Simulation summary

Formula; Symmetry; Functional; Mg phonon band center [1/cm]; Ga phonon band center [1/cm]; Te phonon band center [1/cm]
Mg2Ga2Te5; P-3m1, trigonal; r2SCAN+rVV10; 200; 156; 98